Computed values

Formula & Space group & Case & Theory & Remark & Result \\
\hline
ordered Ba$_{0.5}$Sr$_{0.5}$F & - & (11-20) film, thickness ≈ 9 Å, indices referred to the ordered cell & DFT (PBEsol) & - & work function 2.22 eV \\
Au$_7$InGe$_2$ & I4/mmm & (100) slab, 6.5 Å thick film & DFT (r2SCAN) & doubtful: the cell's symmetry or starting geometry may have kept it from a lower structure & work function 4.69 eV \\
In2GaP2As & I-4m2 & (100) surface, 8.2 Å film & PBEsol+D3(BJ) & doubtful: it includes the strain energy of another functional's geometry & surface energy γ 0.91 J/m^2 \\
Ir$_2$Cr & P$\bar{6}$2m & - & DFT (r2SCAN) & - & density of states within about 0.4 eV of the Fermi energy 0.910 states/eV per atom \\
AlGa$_5$P$_6$ & Pmm2 & - & DFT (r2SCAN) & - & unit-cell parameter a 3.860 Å; b-axis lattice constant 11.58 Å; lattice constant c 5.451 Å \\
Au$_2$LaCa$_2$ & - & (101) film, thickness ≈ 8 Å, indices referred to the ordered cell, Sr substituted for the outermost Ca & DFT (r2SCAN) & - & calculated energy gap 0.00 eV \\
MoW$_2$Ta$_2$Si$_{10}$ & Fmm2 & neutral tungsten vacancy defect (site 1 of 2), supercell of 45 atoms & HISS & - & density of states within about 0.4 eV of the Fermi energy 0.203 states/eV per atom \\
Hf4CuGaC2 & P-6m2 & neutral Hf vacancy (site 1 of 2), 32-atom cell & mBEEF & - & density of states within about 0.4 eV of the Fermi energy 0.543 states/eV per atom \\